First-principles data

## HfZrO4 (Cmmm), interstitial Li, with the pure elements as reservoirs
r²SCAN with HSE06 band edges results
remark: a lower state may be missing; not checked against measurements
formation energy with Fermi level in mid gap: -1.79 eV
most stable charge with Fermi level in mid gap: 1 e

## formation of Y(SiClF₂)Cl₂ from YCl₃ and SiF₂ via gas-phase insertion
transition-state theory with Eckart tunneling on r²SCAN-D4//ωB97X-D3(BJ) results
remark: the same calculation in ωB97M-V missed its lab check on rates; overstated, as the saddle lies below the reactants; may be far slower at low pressure
log10 of the rate constant in cm³ molecule⁻¹ s⁻¹ (100 °C, high-pressure limit): -9.9
log10 of the rate constant in cm³ molecule⁻¹ s⁻¹ (200 °C, high-pressure limit): -10.7
log10 of the rate constant in cm³ molecule⁻¹ s⁻¹ (300 °C, high-pressure limit): -11.3
log10 of the rate constant in cm³ molecule⁻¹ s⁻¹ (400 °C, high-pressure limit): -11.7

## α-cristobalite SiO₂(101) surface with 4.9 single silanols/nm², etch step (*O)2SiCl2 + Cl2(g) → (*O)SiCl3 + *OCl (Cl2 breaking the Si-O back bond; once the site has reacted with 1 HCl), in-plane cell area of 1.63 nm²
HSE06-D3(BJ)//r²SCAN+rVV10 with a CCSD(T) cluster correction results
remark: not checked against measurements
adsorption energy before reaction (negative if bound): -0.35 eV
reaction energy (from the separated reactants to the product): 1.35 eV

## amorphous Ga-Zn oxide (Ga:Zn = 1:2), O atom (neighbours Ga at 1.95 Å (which has 4 O), Ga at 1.95 Å (4 O), Ga at 1.97 Å (3 O), Zn at 2.20 Å (4 O); 2.59 Å from the defect) at an O vacancy (charge 0; the missing O was bonded to 2 Ga and 2 Zn; nearest metals Ga at 1.6 Å, Ga at 1.7 Å, Zn at 2.6 Å, Zn at 2.8 Å and Zn at 3.3 Å), 1 eV broadening, energy scale calibrated to ZnO's measured peak
r²SCAN with a full core hole results
remark: not checked against measurements; a learned potential made the glass; includes a lasting rearrangement of the glass
peak cross-section of the O K-edge absorption (the only peak): 1.53 Mb

## C (Fd-3m), interstitial Na, charge -1, no free-carrier scattering, 1e20 defects/cm³, 300 K, relaxation-time approximation
PBEsol (partly with r²SCAN force constants) + T-matrix and Boltzmann transport results
remark: the same calculation in r2SCAN missed its lab check on dopants that give free carriers; from a small supercell, whose images affect the defect strongly
phonon frequency (below which 50% of the heat is carried): 3.7 THz
phonon mean free path (below which 50% of the heat is carried): 2400 nm

## amorphous In-Ga-Zn oxide (In:Ga:Zn = 1:4:1), O atom (of those within 4 Å) whose 1s level changes most at an O vacancy (charge 0)
r²SCAN with a full core hole results
remark: such values missed their lab check; a learned potential made the glass; some sites may ionize in a larger cell; some sites include a lasting rearrangement of the glass
onset of the O K-edge absorption (where the cross-section reaches 0.25 Mb, with 1 eV broadening, calibrated to ZnO's measured peak, mean over 32 sites): 532.13 eV
onset of the O K-edge absorption (where the cross-section reaches 0.25 Mb, with 1 eV broadening, calibrated to ZnO's measured peak, lowest of 32 sites): 531.32 eV
onset of the O K-edge absorption (where the cross-section reaches 0.25 Mb, with 1 eV broadening, calibrated to ZnO's measured peak, highest of 32 sites): 533.22 eV
scatter (1σ) of the onset of the O K-edge absorption (over 32 sites): 0.47 eV
onset of the O K-edge absorption (where the cross-section reaches 0.25 Mb, with 1 eV broadening, calibrated to ZnO's measured peak, mean over the 8 sites where it's bonded to 3 Ga): 532.58 eV
onset of the O K-edge absorption (where the cross-section reaches 0.25 Mb, with 1 eV broadening, calibrated to ZnO's measured peak, mean over the 8 sites where it's bonded to 1 In and 2 Ga): 532.09 eV

## β-Si3N4(0001) with 6.0 Cl and 6.0 NH per nm², etch step (*N)2(*NH)SiCl + HF(g) + HF(g) → (*N)(*NH)SiClF + *NH + HF(g) (HF breaking the Si-N back bond (to *N), with a second HF as the proton's relay), 1.50 nm² cell
HSE06-D3(BJ)//r²SCAN+rVV10 results
remark: r2SCAN+rVV10 missed its lab check on barriers; a higher saddle may lie on the way; the saddle covers only a later part of the step
activation barrier (from the adsorbed state): 2.26 eV
transition-state energy (relative to the separated reactants): 1.74 eV

## amorphous In-Ga-Zn oxide (In:Ga:Zn = 1:1:2), O atom (neighbours Zn at 1.95 Å (which has 4 O), Ga at 1.98 Å (5 O), Zn at 2.08 Å (4 O), In at 2.48 Å (6 O)), defect-free, quenched sample 6, 1 eV broadening, energy scale calibrated to ZnO's measured peak
r²SCAN with a full core hole results
remark: such values missed their lab check; a learned potential made the glass
onset of the O K-edge absorption (where the cross-section reaches 0.25 Mb): 531.94 eV
centroid of the O K-edge absorption (over 528 to 548 eV): 538.33 eV
peak energy of the O K-edge absorption (1st of 2 peaks): 533.8 eV
peak energy of the O K-edge absorption (2nd of 2 peaks): 545.5 eV

## HfSiO₄-on-silicon system with (001) substrate orientation, Si atom (bonded to 1 O at 1.78 Å and 2 Si at 2.36 to 2.37 Å; 0.0 Å from the defect's centre; 0.3 Å into the Si from the interface) at a Si dangling bond (backed by two Si and one O) (charge -1; 0.3 Å into the Si from the interface) in a stack
PBEsol ΔSCF on HSE06 geometries results
remark: atoms' shifts narrowly missed their lab check; one small model of the interface; the frozen core made Si's shifts 12% too large in test molecules
core-level Si 2p binding-energy shift (relative to the mean line inside the Si without the defect): -0.38 eV
initial-state part of the Si 2p shift (relative to the mean line inside the Si without the defect): -0.52 eV
final-state (screening) part of the Si 2p shift (relative to the mean line inside the Si without the defect): 0.14 eV

## amorphous In-Ga-Zn oxide (In:Ga:Zn = 2:1:3), O atom (bonded to 4 Zn; 3.73 Å from the defect) at an O vacancy holding two H (charge +2; as one H on metal and a hydroxyl; the missing O was bonded to 1 Ga and 3 Zn; nearest metals Zn at 1.9 Å, Zn at 2.0 Å, Zn at 2.3 Å, Ga at 3.1 Å and Zn at 3.4 Å)
DFT-r2SCAN results
remark: not checked against measurements; a learned potential made the glass; without the cell's charged background, about 0.2 eV higher per unit of positive charge; with the core hole its sign may differ
initial-state O 1s binding-energy shift (relative to its element's mean in the defect-free film): 0.14 eV
initial-state O 1s binding-energy shift (relative to the same atom without the defect): 0.10 eV

## the reaction Mo(PhMe)2* + O* → Mo(cyclo[C(CH2)CHCHCHCHCH])(PhMe)* + OH* on Mo(110) precovered with 9.1 O per nm², 1.75 nm² cell
harmonic transition-state theory on RPBE//rev-vdW-DF2 results
remark: includes a transfer of charge that depends on the cell, and is probably overstated; the barrier may be too high, as the path starts above the reactants' lowest state; may be too fast, as any rise to the separated fragments isn't counted
log10 of the forward rate constant in s⁻¹ (200 °C, per site at unit coverages): -18.3
log10 of the forward rate constant in s⁻¹ (300 °C, per site at unit coverages): -13.0
log10 of the forward rate constant in s⁻¹ (400 °C, per site at unit coverages): -9.3

## initially bare Ag(111), after adsorbing 4.6 Br per nm², removal of one surface atom as Ag(g), 0.86 nm² cell
rev-vdW-DF2//r²SCAN+rVV10 results
remark: not checked against measurements; an upper bound
removal energy (at the easiest site found, with any ligands taken from the surface): 3.10 eV

## the reaction SiHCl3* → SiHCl2* + Cl* on Si-terminated CoSi2(111) precovered with 6.3 CH2CHCH2 per nm², 1.12 nm² cell
optB88-vdW//rev-vdW-DF2 results
remark: not checked against measurements; the surface itself rearranges; the layer rearranges into a higher form than its reference, and a lower one may exist; an adsorbed state may be short-lived; the search may have missed a lower arrangement of the layer
reaction energy (each species adsorbed separately): 1.31 eV

## Ti replacing Al at the coincidence heterointerface of Al₃Sc(111) and the Ta-terminated (0001) face of WC-prototype TaN, Γ = 1/0.87 atoms/nm², 1:4 interface supercell, twisted by 0°, TaN lattice strained -1.6% and -1.6%
DFT-r2SCAN results
remark: not checked against measurements; an idealized interface, with no sites tried inside the TaN
segregation energy from a substitutional site in bulk Al3Sc (negative if bound) (most stable site): 0.08 eV

## reaction CH3* → CH2* + H* on Si-terminated NiSi2(111) precovered with 3.5 CH3 per nm², A = 1.15 nm²
r²SCAN+rVV10//rev-vdW-DF2 results
remark: not checked against measurements
reaction energy (each species adsorbed separately): 0.88 eV

## amorphous Ta2O5, one Ne atom, at one cell's bottleneck, in a ring of 5 Ta and 5 O atoms, centred 1.5 Å from the nearest atom of the undisturbed glass, closest contact Ne to O 2.29 Å, at the transition state
r²SCAN+rVV10 results
remark: a learned potential made the glass; the top is approximate, as no saddle converged
Bader charge of Ne: -0.05 e
largest displacement of an atom of the glass: 0.90 Å
strain energy of the glass: 0.53 eV